First-principles data

Si3≡Si• dangling bond near the SiO₂/Si(001) interface, 0.7 Å into the Si from interface 2, total charge 0, reaction: Si-F + H2O → Si-OH + HF; RPBE (remark: one path at one site in one model; not checked against measurements); E_rel of the initial state (ref. charge-neutral passivated site alone and free H₂O): 0.38 eV; transition-state energy E_TS referenced to the isolated neutral passivated dangling bond and H₂O(g): 1.41 eV; product-state energy referenced to the isolated neutral passivated defect and gaseous H₂O: 0.57 eV